compound & space group & case & theory & total magnetic moment per atom [μB/atom] \\
\hline
trigonal KMgNiO6I & P312 & - & r²SCAN & 0.20 \\
orthorhombic FePtB & Fmmm & - & LDA & 0.75 \\
tetragonal PdFePt3Ni3 & P-4m2 & - & r²SCAN & 0.87 \\
trigonal CoNi5O6 & P-3m1 & +2.4% biaxial strain in the (0001) plane & AM05 & 0.08 \\